DFT results

Formula & System & Theory & Remark & Result \\
\hline
V_O–2F complex near the interface of a-SiO$_{2}$ on a-InGaZnO$_{4}$ & 0.3 Å from interface 1 on the amorphous SiO$_{2}$ side & DFT-HSE06 & one site in one model; its depth differs with its charge; this method missed its lab check & thermodynamic transition level ε(+1/0) relative to the valence band maximum of amorphous InGaZnO$_{4}$ 0.77 eV \\
O vacancy with added N near the amorphous Al$_{2}$O$_{3}$/amorphous InGaZnO$_{4}$ interface & 2.5 Å from interface 2 on the amorphous InGaZnO$_{4}$ side & TASK & one site in one model; the glass itself may hold the carrier; the defect moves or rebonds away from this site; an unsure charge correction; the same calculation in HSE06 missed its lab check & thermodynamic transition level ε(+5/+4) relative to the valence band maximum of amorphous InGaZnO$_{4}$ 0.65 eV \\
interstitial O atom in the vicinity of the a-HfO$_{2}$/a-InGaZnO$_{4}$ interface & 0.8 Å into the amorphous InGaZnO4 from interface 2, bonded to 1 Hf + 1 In + 1 O at charge +1, bonded to 1 Ga + 2 Hf at charge -2 & TASK & one site in one model; a metastable level in HSE06; includes a wider rearrangement of the stack; the defect moves or rebonds away from this site; not converged with the cell's size; its depth differs with its charge; the same calculation in HSE06 missed its lab check & thermodynamic transition level ε(-1/-2) relative to the valence band maximum of amorphous InGaZnO$_{4}$ 1.10 eV \\